MgY$_2$Te$_4$ (R-3m) was studied in rVV10, where its cell volume per atom equals 33 Å³/atom.

Ga3NPBi (P1) was studied in HSE06 hybrid DFT, where its theoretical band-gap energy equals 0.0 eV.